Task: estimate the r²SCAN result for intermetallic NaBaAu4 (space group P6/mmm, no. 191).
Answer: cell volume per atom 24 Å3/atom

Q: What does r2SCAN, on the structure from HSE06 give for HgGaF4 (mercury gallium fluoride) (space group P-1, no. 2)?
A: The ion-clamped dielectric constant from the r2SCAN meta-GGA is 2.58.

Q: What does r2SCAN+rVV10 give for KBaAu2Sb2 (potassium barium gold antimonide) (space group P-3m1, no. 164)?
A: The ρ is 7.25 g/cc, the E_hull (compound itself excluded from the hull) is 14 meV atom⁻¹, the atomisation energy per atom is 3.47 eV per atom and the D(E_F) is 0.24 per eV per atom.

Task: estimate the r2SCAN+rVV10 result for LiBeSb (lithium beryllium antimonide) (space group R3m, no. 160).
Answer: calculated E_g 1.2 eV

Q: What does r²SCAN give for Na2CO3 (space group C2/c)?
A: The high-frequency dielectric constant ε_∞ is 2.01, the lowest optical phonon frequency is 3 cm⁻¹, the ω_max(Γ) with LO–TO splitting is 1555 cm⁻¹ and the inverse effective dielectric constant (1/ε_∞ − 1/ε_0) is 0.296.

Task: estimate the HSE result for Pb3Te2I2 (space group R-3m, no. 166).
Answer: calculated E_g 1.7 eV

Task: estimate the r²SCAN result for GdFeH6 (space group R-3m).
Answer: highest zone-centre vibrational wavenumber excluding the longitudinal-optical (LO) shift 1928 cm⁻¹ and lowest optical phonon frequency -68 cm⁻¹

Task: estimate the GGA-PBEsol result for intermetallic MgPdZn (space group P4/nmm, no. 129).
Answer: ΔH_f -0.4 eV per atom

Q: What does HSE give for Rb2UZrO6 (rubidium uranium zirconium oxide) (space group P4mm, no. 99)?
A: The calculated E_g is 3.6 eV.

Task: estimate the r2SCAN+rVV10 result for intermetallic LiBaBi (space group P6_3/mmc, no. 194).
Answer: ρ 5.92 g/cc, E_hull (compound itself excluded from the hull) -70 meV atom⁻¹ and atomisation energy per atom 3.17 eV per atom

Q: What does at 532 nm, r2SCAN carried to HSE06's gap by Miller's rule give for Zn(BrO3)2 (space group P3, no. 143) (wavelength: 532)?
A: The maximum phase-matched d_eff at 532 nm is 3.14 pm/V, the phase-matched second-harmonic figure of merit d_eff²/n³ at a fundamental wavelength of 532 nm is 1.47 pm²/V², the powder SHG coefficient at 532 nm is 4.31 pm/V and the max. d_SHG (all polarizations parallel, λ = 532 nm) is 5.46 pm/V.

Task: estimate the HSE result for anti-Ruddlesden–Popper Ca4As2O (space group I4/mmm, no. 139).
Answer: calculated smallest valence-to-conduction band separation at the same k-point 2.21 eV, ρ 3.41 g/cc and E_hull (compound itself excluded from the hull) -49 meV atom⁻¹

Q: What does a calculation of effective masses (r2SCAN on HSE06's structure, without spin-orbit coupling) give for HgZn3Se4 (space group Pmm2)?
A: The mean hole effective mass m_h* is 0.59 m0, the electron density-of-states effective mass is 0.09 m0, the minimum directional electron effective mass is 0.09 m0, the maximum directional electron effective mass is 0.10 m0, the splitting between the lowest and next conduction bands at the conduction band minimum is 2.16 eV and the density of states effective mass of holes m_dh is 1.26 m0.

Q: What does HSE give for CaAu2Cl4 (space group I4/mcm)?
A: The static dielectric constant κ is 7.

Task: estimate the r²SCAN result for Cu3Se2S (space group Amm2, no. 38).
Answer: transport spin polarisation P_t (negative for minority spin) 0.0 %

Task: estimate the HSE result for Y2Se3Br (space group Immm, no. 71).
Answer: calculated E_g 1.0 eV

Q: What does r²SCAN give for Ca3Si2O7 (space group P21/c)?
A: The net magnetization is 0.0 Bohr magnetons per atom.

Task: estimate the r²SCAN result for intermetallic Mg3Au2Sn3 (space group Imm2, no. 44).
Answer: cell volume per atom 24 Å3/atom

Task: estimate the r²SCAN result for Cs3AgAuI5 (space group Cc).
Answer: ΔH_f -1.1 eV per atom

Task: estimate the HSE result for CsLaMo2O8 (cesium lanthanum molybdenum oxide) (space group P4/nnc, no. 126).
Answer: calculated smallest valence-to-conduction band separation at the same k-point 5.39 eV

Task: estimate the HSE result for CaZn2O3 (calcium zinc oxide) (space group Pmn2_1, no. 31).
Answer: calculated smallest valence-to-conduction band separation at the same k-point 3.41 eV, ρ 4.71 g/cc and E_hull (compound itself excluded from the hull) 50 meV atom⁻¹

Q: What does r2SCANh give for BaSb2Te2S2 (space group Pnma, no. 62)?
A: The cell volume per atom is 31 Å3/atom.

Q: What does HSE give for TlSbO2 (space group P4mm, no. 99)?
A: The net magnetization is 0.0 Bohr magnetons per atom.

Task: estimate the r²SCAN result for Ac2CuSe (space group Cmcm).
Answer: ΔH_f -1.1 eV per atom